When an N vacancy near the interface of Si₃N₄ deposited on the polar faces of Al₀.₂₅Ga₀.₇₅N (5.3 Å into the amorphous Si3N4 from interface 2, the N face, (000-1), of Al0.25Ga0.75N against Si3N4, total charge +2, reaction: H in the N vacancy → the vacancy + H on a nearby anion) is calculated with r²SCAN + transition-state theory with a kT/h prefactor (remark: one path at one site in one model; a route with other bond changes is lower; not checked against measurements), the log10 of the zero-point-corrected forward rate per second (at 125 °C) is -9.3 and the log10 of the zero-point-corrected forward rate per second (at 400 °C) is 0.0.

We ran RPBE + transition-state theory with a kT/h prefactor on the oxygen vacancy near the interface of nitridation-treated SiO₂ on the polar surfaces of 4H-SiC (0.4 Å into the amorphous SiO2 from interface 1, the Si face, (0001), of 4H-SiC against nitrided SiO2, total charge 0, reaction: Si-Si + HCl → Si-Cl + H-Si) (remark: one path at one site in one model; may include a change elsewhere in the stack; not checked against measurements) and found that its log10 of the zero-point-corrected forward rate per second (at 125 °C) is 3.0, its log10 of the zero-point-corrected forward rate per second (at 400 °C) is 7.3, its log10 of the zero-point-corrected reverse rate per second (at 125 °C) is -5.8 and its log10 of the zero-point-corrected reverse rate per second (at 400 °C) is 2.1.

We ran r²SCAN+rVV10 + transition-state theory with a kT/h prefactor on a Ga dangling bond (backed by three N) near the interface of SiO2 on the polar faces of Al0.25Ga0.75N (0.6 Å into the Al0.25Ga0.75N from interface 1, the metal face, (0001), of Al0.25Ga0.75N against SiO2, total charge 0, reaction: among the atoms of Ga-H + H′2, a step that breaks Ga-H and H-H and forms Ga-O and H-H) (remark: one path at one site in one model; a more direct path may be much lower; the H2 is bound to the site; not checked against measurements) and found that its log10 of the zero-point-corrected forward rate per second (at 125 °C) is 6.1 and its log10 of the zero-point-corrected forward rate per second (at 400 °C) is 9.1.

We ran RPBE + transition-state theory with a kT/h prefactor on a Si dangling bond back-bonded to three Si atoms near the Al₂O₃/Si(001) interface (0.5 Å into the Si from interface 2, the lower (001) face of Si against Al2O3, total charge 0, reaction: Si-H + HF → Si-F + H2) (remark: one path at one site in one model; not checked against measurements) and found that its log10 of the zero-point-corrected forward rate per second (at 125 °C) is 1.1, its log10 of the zero-point-corrected forward rate per second (at 400 °C) is 6.2, its log10 of the zero-point-corrected reverse rate per second (at 125 °C) is -7.8 and its log10 of the zero-point-corrected reverse rate per second (at 400 °C) is 0.9.

When a Ge dangling bond back-bonded to three Ge atoms near the GeO₂/Ge(001) interface (1.5 Å into the Ge from interface 2, total charge 0, reaction: Ge• + NH3 → Ge-NH2 + H) is calculated with HISS + transition-state theory with a kT/h prefactor (remark: one path at one site in one model; the bonds that change differ from those named; the released atom ends up bonded, not free; an end point may not be fully relaxed; may include a change elsewhere in the stack; not checked against measurements), the log10 of the zero-point-corrected forward rate per second (at 125 °C) is -1.9, the log10 of the zero-point-corrected forward rate per second (at 400 °C) is 4.4, the log10 of the zero-point-corrected reverse rate per second (at 125 °C) is -3.1 and the log10 of the zero-point-corrected reverse rate per second (at 400 °C) is 3.7.

When trivalent Si center back-bonded to two Si atoms and one O atom near the Si(001)/HfO₂ interface (0.4 Å into the Si from interface 1, the upper (001) face of Si against HfO2, total charge 0, reaction: Si-H + HF → Si-F + H2) is calculated with r²SCAN+rVV10 + transition-state theory with a kT/h prefactor (remark: one path at one site in one model; not checked against measurements), the log10 of the zero-point-corrected forward rate per second (at 125 °C) is 6.2, the log10 of the zero-point-corrected forward rate per second (at 400 °C) is 9.2, the log10 of the zero-point-corrected reverse rate per second (at 125 °C) is -8.2 and the log10 of the zero-point-corrected reverse rate per second (at 400 °C) is 0.7.

When a Ge dangling bond backed by two Si and one Ge near the interface of SiO₂ on relaxed Si₀.₅Ge₀.₅(001) (0.5 Å into the Si0.5Ge0.5 from interface 2, total charge 0, reaction: Ge-H + H2O → Ge-OH + H2) is calculated with RPBE + transition-state theory with a kT/h prefactor (remark: one path at one site in one model; not checked against measurements), the log10 of the zero-point-corrected forward rate per second (at 125 °C) is -11.7 and the log10 of the zero-point-corrected forward rate per second (at 400 °C) is -1.4.

When a regular Si-N bond near the interface of nitrided SiO2 on Si0.75Ge0.25(110) strained to Si (0.2 Å into the amorphous SiO2 from interface 1, total charge 0, reaction: Si-N + H2 → Si-H + H-N) is calculated with HISS + transition-state theory with a kT/h prefactor (remark: one path at one site in one model; may include a change elsewhere in the stack; not checked against measurements), the log10 of the zero-point-corrected forward rate per second (at 125 °C) is -1.9, the log10 of the zero-point-corrected forward rate per second (at 400 °C) is 4.4, the log10 of the zero-point-corrected reverse rate per second (at 125 °C) is -12.1 and the log10 of the zero-point-corrected reverse rate per second (at 400 °C) is -1.7.

When a silicon dangling bond back-bonded to one silicon and two germanium atoms near the interface of HfO₂/SiO₂ on Si₀.₇₅Ge₀.₂₅(001) biaxially strained to match silicon (0.6 Å into the Si0.75Ge0.25 from interface 4, the lower (001) face of Si0.75Ge0.25 against SiO2, total charge 0, reaction: Si-H + H2O → Si-OH + H2) is calculated with r²SCAN + transition-state theory with a kT/h prefactor (remark: one path at one site in one model; not checked against measurements), the log10 of the zero-point-corrected forward rate per second (at 125 °C) is -5.1, the log10 of the zero-point-corrected forward rate per second (at 400 °C) is 2.5, the log10 of the zero-point-corrected reverse rate per second (at 125 °C) is -8.9 and the log10 of the zero-point-corrected reverse rate per second (at 400 °C) is 0.3.

When a Si dangling bond (backed by two Si and one O) near the interface of HfSiO4 on Si(001) (0.7 Å into the Si from interface 1, the upper (001) face of Si against HfSiO4, total charge 0, reaction: Si-H → bare Si + H in a nearby bond) is calculated with HSE06 + transition-state theory with a kT/h prefactor (remark: one path at one site in one model; this method missed its lab check), the log10 of the zero-point-corrected forward rate per second (at 125 °C) is -22.9, the log10 of the zero-point-corrected forward rate per second (at 400 °C) is -8.0, the log10 of the zero-point-corrected reverse rate per second (at 125 °C) is 3.0 and the log10 of the zero-point-corrected reverse rate per second (at 400 °C) is 7.3.

When an O vacancy near the interface of orthorhombic HfO₂(100) on amorphous SiO₂ (1.9 Å into the amorphous SiO2 from interface 1, total charge 0, reaction: Si-Si + H2 → Si-H + H-Si) is calculated with r²SCAN+rVV10 + transition-state theory with a kT/h prefactor (remark: one path at one site in one model; may include a change elsewhere in the stack; not checked against measurements), the log10 of the zero-point-corrected forward rate per second (at 125 °C) is -17.5 and the log10 of the zero-point-corrected forward rate per second (at 400 °C) is -4.9.

We ran r²SCAN+rVV10 + transition-state theory with a kT/h prefactor on an N dangling bond (backed by two Si) near the interface of Si3N4 on GaN(1-100) (3.1 Å into the amorphous Si3N4 from interface 1, total charge 0, reaction: N• + H2 → N-H + H) (remark: one path at one site in one model; not checked against measurements) and found that its log10 of the zero-point-corrected forward rate per second (at 125 °C) is 9.8, its log10 of the zero-point-corrected forward rate per second (at 400 °C) is 11.3, its log10 of the zero-point-corrected reverse rate per second (at 125 °C) is 2.3 and its log10 of the zero-point-corrected reverse rate per second (at 400 °C) is 6.9.